DFT results

With DFT-PBEsol, we obtain for a sheet of CuNiO4 (+3% biaxial strain in its plane) a calculated E_gap of 0.00 eV.